{"compound": "1T-Li2MnO2", "method": "r2SCAN+U shifted to the HSE06 gap", "energy at which direct absorption first reaches 1 per micrometre [eV]": 5.01, "calculated absorption edge offset above Eg [eV]": 0.69, "energy at which direct absorption first reaches 10 per micrometre [eV]": 5.31, "direct optical absorption coefficient α at λ = 589 nm [per μm]": 0.00, "ideal solar cell efficiency for a 0.5 μm thick absorber with direct absorption only [%]": 0.0}
{"compound": "CuGaF5", "space_group": "Immm", "method": "r2SCAN shifted to the HSE06 gap", "energy at which direct absorption first reaches 1 per micrometre [eV]": 4.81, "calculated absorption edge offset above Eg [eV]": 0.09, "energy at which direct absorption first reaches 10 per micrometre [eV]": 6.10, "direct optical absorption coefficient α at λ = 589 nm [per μm]": 0.00, "ideal solar cell efficiency for a 0.5 μm thick absorber with direct absorption only [%]": 0.0}
{"compound": "KNaCdSnS4", "space_group": "I-4", "method": "r2SCAN+rVV10 shifted to the HSE06 gap", "energy at which direct absorption first reaches 1 per micrometre [eV]": 3.09, "calculated absorption edge offset above Eg [eV]": 0.09, "energy at which direct absorption first reaches 10 per micrometre [eV]": 3.93, "direct optical absorption coefficient α at λ = 589 nm [per μm]": 0.00, "ideal solar cell efficiency for a 0.5 μm thick absorber with direct absorption only [%]": 3.5}
{"compound": "alpha-sodium monouranate", "method": "r2SCAN shifted to the HSE06 gap", "energy at which direct absorption first reaches 1 per micrometre [eV]": 3.97, "calculated absorption edge offset above Eg [eV]": 0.13, "energy at which direct absorption first reaches 10 per micrometre [eV]": 4.78, "direct optical absorption coefficient α at λ = 589 nm [per μm]": 0.00, "ideal solar cell efficiency for a 0.5 μm thick absorber with direct absorption only [%]": 0.0}
{"compound": "C4H6ClN3O4", "space_group": "P21/c", "method": "r2SCAN+rVV10 shifted to the HSE06 gap", "energy at which direct absorption first reaches 1 per micrometre [eV]": 4.25, "calculated absorption edge offset above Eg [eV]": 0.15, "energy at which direct absorption first reaches 10 per micrometre [eV]": 4.25, "direct optical absorption coefficient α at λ = 589 nm [per μm]": 0.00, "ideal solar cell efficiency for a 0.5 μm thick absorber with direct absorption only [%]": 0.0}
{"compound": "KGaPaCl6", "space_group": "P-31c, #163", "method": "r2SCAN+rVV10 shifted to the HSE06 gap", "energy at which direct absorption first reaches 1 per micrometre [eV]": 4.86, "calculated absorption edge offset above Eg [eV]": 1.39, "energy at which direct absorption first reaches 10 per micrometre [eV]": 5.72, "direct optical absorption coefficient α at λ = 589 nm [per μm]": 0.00, "ideal solar cell efficiency for a 0.5 μm thick absorber with direct absorption only [%]": 0.1}
{"compound": "Na2SrBr2Cl2", "space_group": "C2/m, #12", "method": "r2SCAN+rVV10 shifted to the HSE06 gap", "energy at which direct absorption first reaches 1 per micrometre [eV]": 5.55, "calculated absorption edge offset above Eg [eV]": 0.18, "energy at which direct absorption first reaches 10 per micrometre [eV]": 6.65, "direct optical absorption coefficient α at λ = 589 nm [per μm]": 0.00, "ideal solar cell efficiency for a 0.5 μm thick absorber with direct absorption only [%]": 0.0}
{"compound": "C16H16O7", "space_group": "Fdd2, #43", "method": "r2SCAN+rVV10 shifted to the HSE06 gap", "energy at which direct absorption first reaches 1 per micrometre [eV]": 5.80, "calculated absorption edge offset above Eg [eV]": 0.00, "energy at which direct absorption first reaches 10 per micrometre [eV]": 5.96, "direct optical absorption coefficient α at λ = 589 nm [per μm]": 0.00, "ideal solar cell efficiency for a 0.5 μm thick absorber with direct absorption only [%]": 0.0}
{"compound": "Cs2CdGeS4", "space_group": "Fddd, #70", "method": "r2SCAN+rVV10 shifted to the HSE06 gap", "energy at which direct absorption first reaches 1 per micrometre [eV]": 3.89, "calculated absorption edge offset above Eg [eV]": 0.24, "energy at which direct absorption first reaches 10 per micrometre [eV]": 4.26, "direct optical absorption coefficient α at λ = 589 nm [per μm]": 0.00, "ideal solar cell efficiency for a 0.5 μm thick absorber with direct absorption only [%]": 0.1}
{"compound": "Li2CrV(PO4)2(OH)2", "space_group": "P-1, #2", "method": "r2SCAN+U shifted to the HSE06 gap", "energy at which direct absorption first reaches 1 per micrometre [eV]": 3.49, "calculated absorption edge offset above Eg [eV]": 0.14, "energy at which direct absorption first reaches 10 per micrometre [eV]": 4.77, "direct optical absorption coefficient α at λ = 589 nm [per μm]": 0.00, "ideal solar cell efficiency for a 0.5 μm thick absorber with direct absorption only [%]": 0.8}
{"compound": "C4H10CaN2O5", "space_group": "P-1, #2", "method": "r2SCAN+rVV10 shifted to the HSE06 gap", "energy at which direct absorption first reaches 1 per micrometre [eV]": 6.50, "calculated absorption edge offset above Eg [eV]": 0.19, "energy at which direct absorption first reaches 10 per micrometre [eV]": 7.41, "direct optical absorption coefficient α at λ = 589 nm [per μm]": 0.00, "ideal solar cell efficiency for a 0.5 μm thick absorber with direct absorption only [%]": 0.0}
{"compound": "AgTiF5", "space_group": "Immm, #71", "method": "r2SCAN shifted to the HSE06 gap", "energy at which direct absorption first reaches 1 per micrometre [eV]": 3.48, "calculated absorption edge offset above Eg [eV]": 0.11, "energy at which direct absorption first reaches 10 per micrometre [eV]": 3.57, "direct optical absorption coefficient α at λ = 589 nm [per μm]": 0.00, "ideal solar cell efficiency for a 0.5 μm thick absorber with direct absorption only [%]": 1.3}
{"compound": "strontium copper tellurate (Sr2CuTeO6)", "space_group": "I4/m, #87", "method": "r2SCAN shifted to the HSE06 gap", "energy at which direct absorption first reaches 1 per micrometre [eV]": 3.68, "calculated absorption edge offset above Eg [eV]": 0.15, "energy at which direct absorption first reaches 10 per micrometre [eV]": 3.77, "direct optical absorption coefficient α at λ = 589 nm [per μm]": 0.00, "ideal solar cell efficiency for a 0.5 μm thick absorber with direct absorption only [%]": 0.6}
{"compound": "C15H17FN2O2", "space_group": "P-1, #2", "method": "r2SCAN+rVV10 shifted to the HSE06 gap", "energy at which direct absorption first reaches 1 per micrometre [eV]": 4.09, "calculated absorption edge offset above Eg [eV]": 0.04, "energy at which direct absorption first reaches 10 per micrometre [eV]": 4.11, "direct optical absorption coefficient α at λ = 589 nm [per μm]": 0.00, "ideal solar cell efficiency for a 0.5 μm thick absorber with direct absorption only [%]": 0.0}
{"compound": "La2(C3H2O6)3·6H2O", "space_group": "R32", "method": "r2SCAN+rVV10 shifted to the HSE06 gap", "energy at which direct absorption first reaches 1 per micrometre [eV]": 5.85, "calculated absorption edge offset above Eg [eV]": 0.01, "energy at which direct absorption first reaches 10 per micrometre [eV]": 7.05, "direct optical absorption coefficient α at λ = 589 nm [per μm]": 0.00, "ideal solar cell efficiency for a 0.5 μm thick absorber with direct absorption only [%]": 0.0}
{"compound": "CeSI", "space_group": "Pbca", "method": "r2SCAN+rVV10 shifted to the HSE06 gap", "energy at which direct absorption first reaches 1 per micrometre [eV]": 2.80, "calculated absorption edge offset above Eg [eV]": 0.02, "energy at which direct absorption first reaches 10 per micrometre [eV]": 4.46, "direct optical absorption coefficient α at λ = 589 nm [per μm]": 0.00, "ideal solar cell efficiency for a 0.5 μm thick absorber with direct absorption only [%]": 6.1}